Calculated properties

In2FeTeSe3 (No. 1)
functional: r2SCAN+rVV10
first moment of the normalized iron partial phonon density of states: 167 cm^-1
first moment of the normalized indium partial phonon density of states: 120 cm^-1
first moment of the normalized tellurium partial phonon density of states: 107 cm^-1
first moment of the normalized selenium partial phonon density of states: 140 cm^-1

primitive tetragonal Rh4DyB4
functional: r²SCAN
first moment of the normalized dysprosium partial phonon density of states: 100 cm^-1
first moment of the normalized rhodium partial phonon density of states: 168 cm^-1
first moment of the normalized boron partial phonon density of states: 457 cm^-1

ScRbS2 (No. 166)
functional: r²SCAN
first moment of the normalized rubidium partial phonon density of states: 86 cm^-1
first moment of the normalized scandium partial phonon density of states: 200 cm^-1
first moment of the normalized sulfur partial phonon density of states: 224 cm^-1

LaGeS3 (P21/c)
functional: r²SCAN
first moment of the normalized lanthanum partial phonon density of states: 95 cm^-1
first moment of the normalized germanium partial phonon density of states: 217 cm^-1
first moment of the normalized sulfur partial phonon density of states: 225 cm^-1